DFT results

Calculations on Cr substituting for C in 3C-silicon carbide (F4̄3m, no. 216) (charge +1, 3 unpaired electrons, Cr relaxed off the site, like an interstitial beside a vacancy, no free-carrier scattering, 1e20 defects/cm³) with HSE06 (partly with r2SCAN force constants) + T-matrix and Boltzmann transport (remark: the same calculation in r2SCAN missed its lab check on dopants that give free carriers; the defect's scattering is probably a little low; leaves out scattering by the defect's spin or reorientation) yield an average phonon-defect relaxation rate 1/τ at 2 THz, force-constant change only of 0.50 ns⁻¹, an average phonon-defect relaxation rate 1/τ at 3 THz, force-constant change only of 3.6 ns⁻¹, an average phonon-defect relaxation rate 1/τ at 4 THz, force-constant change only of 23 ns⁻¹, an average phonon-defect relaxation rate 1/τ at 6 THz, force-constant change only of 120 ns⁻¹, an average phonon-defect relaxation rate 1/τ at 8 THz, force-constant change only of 200 ns⁻¹ and an average phonon-defect relaxation rate 1/τ at 12 THz, force-constant change only of 150 ns⁻¹.
Calculations on Ti on Ga's site in α-Ga2O3 (R-3c) (charge +1, no free-carrier scattering, 1e20 defects/cm³) with r2SCAN + T-matrix and Boltzmann transport (remark: this method missed its lab check on dopants that give free carriers; the defect's scattering is probably a little low) yield an average phonon-defect relaxation rate 1/τ at 1.5 THz, force-constant change only of 0.22 ns⁻¹, an average phonon-defect relaxation rate 1/τ at 2 THz, force-constant change only of 0.90 ns⁻¹, an average phonon-defect relaxation rate 1/τ at 3 THz, force-constant change only of 9.6 ns⁻¹, an average phonon-defect relaxation rate 1/τ at 4 THz, force-constant change only of 39 ns⁻¹, an average phonon-defect relaxation rate 1/τ at 6 THz, force-constant change only of 24 ns⁻¹ and an average phonon-defect relaxation rate 1/τ at 8 THz, force-constant change only of 63 ns⁻¹.